At the r²SCAN level, NaTa₇Nb₂C₉ (P2/m) shows a K0 of 265 GPa.